a single Ti adatom at a close-packed step of Ir(100) | RPBE (remark: the same calculation in r2SCAN+rVV10 missed its lab check on barriers) | Ed on the upper terrace (hop mechanism): 0.894 eV | Ed for hopping along the lower side of the step edge: 0.743 eV | barrier for adatom descent by rolling over the step edge, from the upper-edge site: 1.408 eV | ES barrier for descent by hopping, E_saddle(step) − E_saddle(terrace): 0.684 eV | energy barrier for an adatom at the upper step edge to descend by exchange with a step-edge atom: 1.277 eV | Ehrlich–Schwoebel barrier for exchange (step-descent saddle energy minus terrace saddle energy): 0.553 eV
Bi adatom at a close-packed Nb(110) step | GGA-PBEsol (remark: the same calculation in r2SCAN+rVV10 missed its lab check on barriers) | Ed on the upper terrace (hop mechanism): 0.283 eV | Ed for hopping along the lower side of the step edge: 0.472 eV | barrier for adatom descent by rolling over the step edge, from the upper-edge site: 0.976 eV | ES barrier for descent by hopping, E_saddle(step) − E_saddle(terrace): 0.736 eV | energy barrier for an adatom at the upper step edge to descend by exchange with a step-edge atom: 0.826 eV | Ehrlich–Schwoebel barrier for exchange (step-descent saddle energy minus terrace saddle energy): 0.585 eV
isolated Mn atom adsorbed at the B-type ledge of Pt(111) (triangular microfacet geometry) | GGA-PBEsol (remark: the same calculation in r2SCAN+rVV10 missed its lab check on barriers) | Ed on the upper terrace (hop mechanism): 0.174 eV | Ed for hopping along the lower side of the step edge: 0.339 eV | barrier for adatom descent by rolling over the step edge, from the upper-edge site: 0.500 eV | ES barrier for descent by hopping, E_saddle(step) − E_saddle(terrace): 0.386 eV | energy barrier for an adatom at the upper step edge to descend by exchange with a step-edge atom: 0.588 eV | Ehrlich–Schwoebel barrier for exchange (step-descent saddle energy minus terrace saddle energy): 0.474 eV
Ti adatom at a close-packed V(110) step | r2SCAN+rVV10 (remark: this method missed its lab check on barriers; the program warned about an electronic state) | Ed on the upper terrace (hop mechanism): 0.060 eV | Ed for hopping along the lower side of the step edge: 0.285 eV | ES barrier for descent by hopping, E_saddle(step) − E_saddle(terrace): 1.547 eV | Ehrlich–Schwoebel barrier for exchange (step-descent saddle energy minus terrace saddle energy): 0.723 eV
Ag monomer at an A step (square microfacet) on Zn(0001) | r2SCAN+rVV10 (remark: this method missed its lab check on barriers) | Ed on the upper terrace (hop mechanism): 0.001 eV | Ed for hopping along the lower side of the step edge: 0.265 eV | barrier for adatom descent by rolling over the step edge, from the upper-edge site: 0.036 eV | ES barrier for descent by hopping, E_saddle(step) − E_saddle(terrace): -0.112 eV | energy barrier for an adatom at the upper step edge to descend by exchange with a step-edge atom: 0.025 eV | Ehrlich–Schwoebel barrier for exchange (step-descent saddle energy minus terrace saddle energy): -0.123 eV
Sb monomer at an A step (square microfacet) on Al(111) | r2SCAN+rVV10 (remark: this method missed its lab check on barriers) | Ed on the upper terrace (hop mechanism): 0.213 eV | Ed for hopping along the lower side of the step edge: 0.405 eV | barrier for adatom descent by rolling over the step edge, from the upper-edge site: 0.512 eV | ES barrier for descent by hopping, E_saddle(step) − E_saddle(terrace): 0.266 eV | energy barrier for an adatom at the upper step edge to descend by exchange with a step-edge atom: 0.502 eV | Ehrlich–Schwoebel barrier for exchange (step-descent saddle energy minus terrace saddle energy): 0.256 eV
isolated Ta atom adsorbed at the B-type ledge of Rh(111) (triangular microfacet geometry) | r2SCAN+rVV10 (remark: this method missed its lab check on barriers; the adatom is metastable, as it's lower once it enters or rearranges the surface; it may sink or react before it hops; the slab's magnetism may be an artefact) | Ed on the upper terrace (hop mechanism): 0.426 eV | Ed for hopping along the lower side of the step edge: 0.499 eV | barrier for adatom descent by rolling over the step edge, from the upper-edge site: 0.890 eV | ES barrier for descent by hopping, E_saddle(step) − E_saddle(terrace): 1.064 eV | energy barrier for an adatom at the upper step edge to descend by exchange with a step-edge atom: 0.038 eV | Ehrlich–Schwoebel barrier for exchange (step-descent saddle energy minus terrace saddle energy): 0.212 eV
isolated Ir atom adsorbed at the B-type ledge of Hf(0001) (triangular microfacet geometry) | GGA-PBEsol (remark: the same calculation in r2SCAN+rVV10 missed its lab check on barriers; the adatom is metastable, as it's lower once it enters or rearranges the surface) | Ed on the upper terrace (hop mechanism): 0.343 eV | Ed for hopping along the lower side of the step edge: 0.204 eV | barrier for adatom descent by rolling over the step edge, from the upper-edge site: 2.070 eV | ES barrier for descent by hopping, E_saddle(step) − E_saddle(terrace): 1.597 eV | energy barrier for an adatom at the upper step edge to descend by exchange with a step-edge atom: 0.532 eV | Ehrlich–Schwoebel barrier for exchange (step-descent saddle energy minus terrace saddle energy): 0.060 eV
isolated Ag atom adsorbed at the B-type ledge of Pd(111) (triangular microfacet geometry) | RPBE (remark: the same calculation in r2SCAN+rVV10 missed its lab check on barriers; the slab's magnetism may be an artefact) | Ed on the upper terrace (hop mechanism): 0.068 eV | Ed for hopping along the lower side of the step edge: 0.291 eV | barrier for adatom descent by rolling over the step edge, from the upper-edge site: 0.394 eV | ES barrier for descent by hopping, E_saddle(step) − E_saddle(terrace): 0.350 eV | energy barrier for an adatom at the upper step edge to descend by exchange with a step-edge atom: 0.429 eV | Ehrlich–Schwoebel barrier for exchange (step-descent saddle energy minus terrace saddle energy): 0.384 eV
isolated Pt atom adsorbed at the B-type ledge of Au(111) (triangular microfacet geometry) | RPBE (remark: the same calculation in r2SCAN+rVV10 missed its lab check on barriers; the adatom is metastable, as it's lower once it enters or rearranges the surface) | Ed on the upper terrace (hop mechanism): 0.132 eV | Ed for hopping along the lower side of the step edge: 0.507 eV | barrier for adatom descent by rolling over the step edge, from the upper-edge site: 0.649 eV | ES barrier for descent by hopping, E_saddle(step) − E_saddle(terrace): 0.299 eV | energy barrier for an adatom at the upper step edge to descend by exchange with a step-edge atom: 0.195 eV | Ehrlich–Schwoebel barrier for exchange (step-descent saddle energy minus terrace saddle energy): -0.155 eV
a single Hf adatom at an A step (with a square microfacet) of Re(0001) | GGA-PBEsol (remark: the same calculation in r2SCAN+rVV10 missed its lab check on barriers) | Ed on the upper terrace (hop mechanism): 0.133 eV | Ed for hopping along the lower side of the step edge: 0.240 eV | barrier for adatom descent by rolling over the step edge, from the upper-edge site: 0.911 eV | ES barrier for descent by hopping, E_saddle(step) − E_saddle(terrace): 0.884 eV | energy barrier for an adatom at the upper step edge to descend by exchange with a step-edge atom: 0.860 eV | Ehrlich–Schwoebel barrier for exchange (step-descent saddle energy minus terrace saddle energy): 0.834 eV
Pt adatom at a close-packed Ta(110) step | RPBE (remark: the same calculation in r2SCAN+rVV10 missed its lab check on barriers) | Ed on the upper terrace (hop mechanism): 0.630 eV | Ed for hopping along the lower side of the step edge: 0.563 eV | barrier for adatom descent by rolling over the step edge, from the upper-edge site: 0.963 eV | ES barrier for descent by hopping, E_saddle(step) − E_saddle(terrace): 0.456 eV | energy barrier for an adatom at the upper step edge to descend by exchange with a step-edge atom: 0.996 eV | Ehrlich–Schwoebel barrier for exchange (step-descent saddle energy minus terrace saddle energy): 0.489 eV